Compound  Space group  Theory  Remark  m_e* [m₀]
Ca₂HFCl₂  P-4m2  TPSS  -  0.61
ZrHf₂O₆  Cm  PBEsol  -  2.12
KNa₂TlCl₄  P2/m  r²SCAN  -  0.79
Ni₂Ge₃O₈  C2/m  r²SCAN  -  1.14
BiSbOSe₂  Cmc2₁  r²SCAN  -  0.37
Ag₂Al₂SeS₃  C2  PBEsol  -  0.19
GaAl₂B₂N₅  R3m  v2-sregTM  -  0.42
Rb6Au2IBr3  C2  PBEsol  -  0.68
Cs₃KAg₂P₂  Pm  r²SCAN+D3(BJ)-ATM  doubtful  0.47
Ba₂AlTaO₆  Fm-3m  LMBJ  -  1.09
Ga5AlP3As3  P3m1  r²SCAN+D3(BJ)  doubtful  0.14
B₂NP  Pmn2₁  r²SCAN  -  0.61
Cd₂Pb₂STe₃  P3m1  LDA  -  0.43
Be2Zn2Se3Te  R3m  PBEsol  -  0.15
CaInAlS₄  Cmcm  PBEsol  -  0.26
Y₂WN₄  Fddd  r²SCAN+D3(BJ)  -  0.37